Calculated properties

porous low-k organosilicate glass (SiCOH) with two methyl groups per three Si atoms (simulated as Si27C18O45H54), reaction Si-CH3 + HCl → Si-Cl + CH4 of one molecule with one Si-CH3 bond, at one 1.84 Å bond picked for a low product, with the attacked Si bonded to 3 O and 1 C, and the leaving C to 3 H and 1 Si at angles of 110°, 111° and 111° to the bond, at the transition state by r2SCAN+rVV10 (remark: the glass is a bond-switching model) => net charge on the attacked Si by Bader partitioning 3.17 e, net Bader charge on the departing C -0.44 e, Bader charge of the chlorine from the molecule -0.71 e, Bader charge of the transferred hydrogen 0.08 e
hydrogenated amorphous silicon nitride (SiN:H) with 20% H (modelled as Si44N62H26), reaction Si-H + NH3 → Si-NH2 + H2 of one molecule with one Si-H bond, at one 1.48 Å bond picked as typical, with the attacked Si bonded to H at 1.48, N at 1.73, N at 1.74 and N at 1.81 Å, and the leaving H to 1 Si, with the molecule beside it, before it reacts by r2SCAN+rVV10 (remark: the glass is a bond-switching model) => net charge on the attacked Si by Bader partitioning 2.97 e, net Bader charge on the departing H -0.68 e, Bader charge of the nitrogen from the molecule -1.27 e, Bader charge of the transferred hydrogen 0.44 e
a-SiCN:H (39 at.% H, Si36N22C28H54), reaction Si-H + H2 → Si-H + H2 of one molecule with one Si-H bond, at one 1.48 Å bond picked for a low transition state, with the attacked Si bonded to 1 H and 3 C, and the leaving H to 1 Si, in the product by r2SCAN+rVV10 (remark: the glass is a bond-switching model) => net charge on the attacked Si by Bader partitioning 2.70 e, Bader charge of the molecule-derived attacking H -0.68 e
Si2N2O (amorphous), reaction Si-O + HBr → Si-Br + H-O of one molecule with one Si-O bond, at one 1.63 Å bond picked for a low transition state and for a low product, with the attacked Si bonded to 3 O and 1 N, and the leaving O to 2 Si at an angle of 120° to the bond, before the molecule comes by r2SCAN+rVV10 (remark: a learned potential made the glass) => net charge on the attacked Si by Bader partitioning 3.19 e, net Bader charge on the departing O -1.62 e